When La3Ni2PdSn3 [P-62m] is calculated with r²SCAN (remark: metallic, and in good metals electrons carry most of the heat), the B/G is 2.06, the longitudinal wave speed cL is 4.17 km/s, the vt is 2.27 km/s, the average sound velocity is 2.53 km/s, the TD is 265 K and the κ_min is 0.60 W m⁻¹ K⁻¹.

When V3MnPd12 [P4/mmm] is calculated with r²SCAN (remark: metallic, and in good metals electrons carry most of the heat), the B/G is 2.38, the longitudinal wave speed cL is 5.11 km/s, the vt is 2.65 km/s, the average sound velocity is 2.96 km/s, the TD is 361 K and the κ_min is 0.97 W m⁻¹ K⁻¹.

When MnTi5Te10 [P-1] is calculated with r2SCAN+rVV10 (remark: metallic, and in good metals electrons carry most of the heat), the B/G is 1.42, the longitudinal wave speed cL is 3.44 km/s, the vt is 2.07 km/s, the average sound velocity is 2.29 km/s, the TD is 229 K and the κ_min is 0.48 W m⁻¹ K⁻¹.

When H5As3O10 [P-1] is calculated with r2SCAN+rVV10, the B/G is 1.46, the longitudinal wave speed cL is 4.09 km/s, the vt is 2.45 km/s, the average sound velocity is 2.71 km/s, the TD is 375 K and the κ_min is 1.1 W m⁻¹ K⁻¹.

We ran r²SCAN on Ca2ScHfP4 [P2/m] (remark: metallic, and in good metals electrons carry most of the heat) and found that its B/G is 1.76, its longitudinal wave speed cL is 5.84 km/s, its vt is 3.32 km/s, its average sound velocity is 3.69 km/s, its TD is 397 K and its κ_min is 0.91 W m⁻¹ K⁻¹.

We ran r²SCAN on Nb4C2BiS [P-6m2] (remark: metallic, and in good metals electrons carry most of the heat) and found that its B/G is 2.55, its longitudinal wave speed cL is 5.39 km/s, its vt is 2.74 km/s, its average sound velocity is 3.07 km/s, its TD is 368 K and its κ_min is 0.98 W m⁻¹ K⁻¹.

When CaIr6Al12 [R-3m] is calculated with r²SCAN (remark: metallic, and in good metals electrons carry most of the heat), the B/G is 2.35, the longitudinal wave speed cL is 5.03 km/s, the vt is 2.62 km/s, the average sound velocity is 2.94 km/s, the TD is 341 K and the κ_min is 0.87 W m⁻¹ K⁻¹.

When Y5Ru2Zn [I4/mcm] is calculated with r²SCAN (remark: metallic, and in good metals electrons carry most of the heat), the B/G is 3.02, the longitudinal wave speed cL is 3.79 km/s, the vt is 1.82 km/s, the average sound velocity is 2.04 km/s, the TD is 210 K and the κ_min is 0.49 W m⁻¹ K⁻¹.

When Dy3Zn11 [Immm] is calculated with r²SCAN (remark: metallic, and in good metals electrons carry most of the heat), the B/G is 1.96, the longitudinal wave speed cL is 4.18 km/s, the vt is 2.30 km/s, the average sound velocity is 2.57 km/s, the TD is 296 K and the κ_min is 0.73 W m⁻¹ K⁻¹.

When Ba3Ru(CN)3 [P63/m] is calculated with r²SCAN (remark: metallic, and in good metals electrons carry most of the heat), the B/G is 2.88, the longitudinal wave speed cL is 3.95 km/s, the vt is 1.93 km/s, the average sound velocity is 2.16 km/s, the TD is 231 K and the κ_min is 0.56 W m⁻¹ K⁻¹.

When InS [R3m] is calculated with r2SCAN+rVV10, the B/G is 1.77, the longitudinal wave speed cL is 3.44 km/s, the vt is 1.95 km/s, the average sound velocity is 2.17 km/s, the TD is 217 K and the κ_min is 0.46 W m⁻¹ K⁻¹.

When TiNbVAl [F-43m] is calculated with r²SCAN (remark: metallic, and in good metals electrons carry most of the heat), the B/G is 1.95, the longitudinal wave speed cL is 6.28 km/s, the vt is 3.47 km/s, the average sound velocity is 3.86 km/s, the TD is 454 K and the κ_min is 1.1 W m⁻¹ K⁻¹.